{"compound": "trigonal YIn2N3", "space_group": "No. 164", "system": "neutral vacancy on the nitrogen sublattice (V_N) (next to 3 In and 3 Y), supercell size: 24 atoms", "method": "GGA-PBEsol", "mean radial displacement of the defect's first coordination shell (positive outward) [Å]": 0.012, "largest displacement magnitude among host-lattice atoms [Å]": 0.066}